tetragonal LaNiSiN (P4/nmm, no. 129), (100) slab, 5.7 Å film / HSE / WF 2.90 eV
tetragonal intermetallic Ti₃CrRu₄ (P4/mmm, no. 123), (110) slab, 8.6 Å film / GGA-PBEsol / surface energy 2.72 J/m^2
cubic intermetallic ScRhNiZn (F4̄3m, no. 216), neutral Rh-on-Sc antisite, 32-atom cell, from the pure elements / HSE (remark: doubtful: it includes the strain energy of another functional's geometry) / formation energy 2.30 eV
NiSiO3 (C2/c) / PET-OMat-S (machine-learned potential) (remark: without LO-TO splitting) / highest optical phonon frequency at Γ 1005 cm^-1
orthorhombic intermetallic PtAuAg₂ (Pmm2, no. 25), (110) slab, 6.9 Å film / GGA-PBEsol / surface energy 1.19 J/m^2
rhombohedral yttrium palladium selenide (Y₂PdSe) (R3̄m, no. 166), (112̄0) slab, 5.9 Å film / GGA-PBEsol / average DOS within approximately ±0.2 eV of the Fermi level 0.617 states/eV per atom
CdHg3S2Te2 (R3m) / Stillinger-Weber (force field) / incompressibility 51 GPa
tetragonal uranium ruthenium silicide (URu₂Si₂) (I4/mmm, no. 139), (100) slab, 6.2 Å film / GGA-PBEsol (remark: not the ground state) / surface energy 2.53 J/m^2